Simulation summary

According to PBE, Al$_2$LuYO$_6$ (P-3m1) ((0001) in-plane biaxial strain of -1%) has a strain perpendicular to the (0001) plane of 1.022 %.